Simulation summary

[PBE] RuCo2NiSi8 (P2/m), -3.6% biaxial strain in the (100) plane: longest distance from Co to its first shell of neighbours = 2.327 Å, strain normal to the (100) plane = 5.265 %
[PBEsol] Pt2Co2GeSi3 (Pm), -1.2% biaxial strain in the (001) plane: longest distance from Co to its first shell of neighbours = 2.974 Å, strain normal to the (001) plane = 1.181 %
[PBEsol] CoZnSiO4 (Imma), +1% biaxial strain in the (100) plane: longest distance from Co to its first shell of neighbours = 2.032 Å, strain normal to the (100) plane = -0.693 %
[PBEsol] Mn2CoNiP2 (Pmn21): longest distance from Co to its first shell of neighbours = 2.715 Å
[PBEsol] MnCoNi2 (Pmmm), +1% uniaxial strain along [100]: longest distance from Co to its first shell of neighbours = 2.486 Å, mean transverse strain = -0.236 %
[PBEsol] HfWCo (Fmmm), +1.5% biaxial strain in the (100) plane: longest distance from Co to its first shell of neighbours = 2.625 Å, strain normal to the (100) plane = -1.307 %
[PBE] Mn3Co3Sn2 (Amm2), -1% biaxial strain in the (001) plane: longest distance from Co to its first shell of neighbours = 2.959 Å, strain normal to the (001) plane = 0.879 %
[PBEsol] Co2NiPt2CuAl6 (Pmm2): longest distance from Co to its first shell of neighbours = 2.556 Å
[PBE] FeCo2Pt (Cm), +0.75% uniaxial strain along [001]: longest distance from Co to its first shell of neighbours = 2.760 Å, mean transverse strain = -0.191 %
[PBEsol] Fe3CoPd4Ni4 (Pmm2), -1.6% biaxial strain in the (001) plane: longest distance from Co to its first shell of neighbours = 2.567 Å, strain normal to the (001) plane = 1.705 %
[PBEsol] Ru3Co (Imm2), -3% uniaxial strain along [010]: longest distance from Co to its first shell of neighbours = 2.703 Å, mean transverse strain = 0.857 %
[PBE] Co2RuO4 (Imma), +1% uniaxial strain along [010]: longest distance from Co to its first shell of neighbours = 1.963 Å, mean transverse strain = -0.314 %